Computed values

the gas-phase ion-pair formation e⁻ + AsMe2(OSiMe3) → AsMe2⁺ + OSiMe3⁻ + e⁻ by CCSD(T)//ωB97X-D3(BJ) (remark: not checked against measurements) -> thermodynamic threshold (T = 0 K) 8.68 eV
the gas-phase dissociative ionization e⁻ + Y(OH)(OEt)2 → Y(OEt)2 + OH⁺ + 2 e⁻ by r²SCAN-D4//ωB97X-D3(BJ) (remark: not checked against measurements) -> thermodynamic threshold (T = 0 K) 18.08 eV
gas-phase dissociative ionization e⁻ + Zr(MeCp)(OMe) → Zr(OMe)⁺ + MeCp + 2 e⁻ by CCSD(T)//ωB97X-D3(BJ) (remark: not checked against measurements) -> thermodynamic threshold (T = 0 K) 10.55 eV
gas-phase dissociative electron attachment e⁻ + SeCl(OtBu) → Se(OtBu)⁻ + Cl by CCSD(T)//ωB97X-D3(BJ) (remark: not checked against measurements) -> thermodynamic threshold (T = 0 K) 0.78 eV
the gas-phase ion-pair formation e⁻ + CoCp(CO)(CNMe) → CoCp(CNMe)⁻ + CO⁺ + e⁻, CNMe: methyl isocyanide by ωB97M-V//ωB97X-D3(BJ) (remark: not checked against measurements; the double hybrid and the other functionals disagree; spin-contaminated) -> thermodynamic threshold (T = 0 K) 14.81 eV
the gas-phase dissociative ionization e⁻ + MoCl5(py) → MoCl4(py)⁺ + Cl + 2 e⁻, py: pyridine by B2GP-PLYP-D3(BJ)//ωB97X-D3(BJ) (remark: not checked against measurements) -> thermodynamic threshold (T = 0 K) 9.82 eV
gas-phase dissociative electron attachment e⁻ + MgCp(OtBu) → MgCp + OtBu⁻ by r²SCAN-D4//ωB97X-D3(BJ) (remark: not checked against measurements) -> thermodynamic threshold (T = 0 K) 2.21 eV
the gas-phase ion-pair formation e⁻ + Cu(dmae)2 → Cu(dmae)⁻ + dmae⁺ (rearranged) + e⁻, dmae: 2-dimethylaminoethoxo by ωB97M-V//ωB97X-D3(BJ) (remark: not checked against measurements) -> thermodynamic threshold (T = 0 K) 7.97 eV